According to PBEsol on HSE06 geometries, P on Al's site in wurtzite AlN (P63mc) (charge -3, spin 1/2, about C1 symmetry, nucleus: N with 3 Al at 1.79 to 1.80 Å, 2.65 Å from the atom with the most spin) (remark: this charge is never the stable one) has a ¹⁴N isotropic hyperfine coupling constant of 28.9 MHz, a dipolar hyperfine coupling T of ¹⁴N (A∥ = A_iso + 2T) of 6.56 MHz, a ¹⁴N NQCC of 0.17 MHz and a site spin magnetisation (Voronoi-cell integration) of 0.142 electrons.
At the DD-PBE0 on HSE06 geometries level, a Si vacancy next to antisite O on the N sublattice in disilicon dinitride oxide (Si2N2O) (Cmc21) (charge -2, spin 1/2, about C1 symmetry, nucleus: N with 2 Si at 1.66 Å, with the most spin) shows a ¹⁴N isotropic hyperfine coupling constant of 42.4 MHz, a dipolar hyperfine coupling T of ¹⁴N (A∥ = A_iso + 2T) of 34.4 MHz, a ¹⁴N NQCC of 4.73 MHz and a site spin magnetisation (Voronoi-cell integration) of 0.712 electrons.
According to HSE06, a Ga vacancy next to Fe on the Ga site in wurtzite gallium(III) nitride (charge -3, spin 5/2, about C1 symmetry, nucleus: N with 1 Fe at 1.83 Å and 2 Ga at 1.85 to 1.86 Å, 1.83 Å from the atom with the most spin) has a ¹⁴N isotropic hyperfine coupling constant of 6.91 MHz, a dipolar hyperfine coupling T of ¹⁴N (A∥ = A_iso + 2T) of 1.42 MHz, a ¹⁴N NQCC of 1.25 MHz, an asymmetry parameter η of 0.74, a site spin magnetisation (Voronoi-cell integration) of 0.349 electrons and a l = 0 projected spin population in the atom's PAW sphere of 0.015 electrons.
At the r2SCAN on HSE06 geometries level, C on the Si site next to C on the N site in β-silicon nitride (charge 0, spin 1/2, on the N site with 3 Si at a mean 1.73 Å, about Cs symmetry, nucleus: N with 3 Si at 1.73 to 1.74 Å, 2.93 Å from the atom with the most spin, mean of 2 alike) (remark: in a test radical the isotropic part was over 25% off the all-electron value) shows a ¹⁴N isotropic hyperfine coupling constant of 1.92 MHz and a dipolar hyperfine coupling T of ¹⁴N (A∥ = A_iso + 2T) of 0.79 MHz.